| formula | system | functional | remark | result |
|---|---|---|---|---|
| gaseous CH3CO | name: acetyl radical | ωB97M-V without VV10//ωB97X-D3(BJ) | not checked against measurements | mean static electronic polarisability 4.53 Å3 |
| freestanding (110)-oriented tetragonal HfO$_2$ (P42/nmc) thin film with a thickness of 6 cation layers | H$_2$O adsorbed on both surfaces at 3 per 26 Å² each, indexed to lattice parameters 3.6, 3.6 and 5.2 Å | r2SCAN on r2SCAN+rVV10 geometries | not checked against measurements; some molecules are loosely bound and turn easily; sensitive to the arrangement of H | magnitude of the vacuum-level step across the film 0.01 eV |